Computed values

3C-carborundum, B$_{\mathrm{i}}$ diffusion, path: the lowest for long-range travel, charge +3 / r²SCAN (remark: not checked against measurements) / minimum eigenvalue of ΔP$_{ij}$ = P$_{ij}$(saddle) − ⟨P$_{ij}$(ground state)⟩, averaged over orientations, P being the elastic dipole tensor (positive for expansion): -4.5 eV / intermediate principal value of the saddle-point elastic dipole tensor relative to the orientation-averaged ground state (positive = expansive): 3.8 eV / maximum eigenvalue of the elastic dipole difference P$_{saddle}$ − ⟨P$_{gs}$⟩, with ⟨ ⟩ the average over orientations (positive = expansive): 19.2 eV
Mo in Im-3m, in shear on (123) along [11-1], other stresses relaxed / r²SCAN / energy increase ΔE relative to the unsheared crystal at 21% shear strain: 229.2 meV/atom / energy increase ΔE relative to the unsheared crystal at 24.5% shear strain: 290.1 meV/atom / energy increase ΔE relative to the unsheared crystal at 26.2% shear strain: 321.0 meV/atom / energy increase ΔE relative to the unsheared crystal at 28% shear strain: 351.1 meV/atom
glassy InGaZnO$_4$, O atom (bonded to 3 In and 1 Ga; 2.42 Å from the defect) at interstitial H (charge -1; as H on metal; nearest metals In at 1.7 Å, Ga at 2.4 Å, In at 2.6 Å, In at 3.1 Å and In at 3.2 Å) / r²SCAN (remark: not checked against measurements; a learned potential made the glass; usually not the lowest form at this charge; without the cell's charged background, about 0.2 eV higher per unit of positive charge; with the core hole its sign may differ) / O 1s binding energy shift in the initial-state approximation, relative to the O mean in the pristine film: -0.12 eV / initial-state ΔBE(O 1s) vs. the same atom without the defect: -0.13 eV
amorphous SiO$_2$ surface with Si-CH$_3$ species at an areal density of 4.1 nm⁻², C atom (in a molecule with no bond to the surface; bonded to 3 F and C; one of 2 alike) of intact adsorbed hexafluoroacetylacetone (enol), coverage 0.69 per nm² / PBEsol ΔSCF on r2SCAN+rVV10 geometries (remark: its lab check passed, but had no case like this; one small patch, and a learned potential made the glass; at best metastable, as a reacted form is lower) / C 1s BE (vs. E$_{vac}$ of the adsorbate-free surface, one-point calibration to experiment): 297.33 eV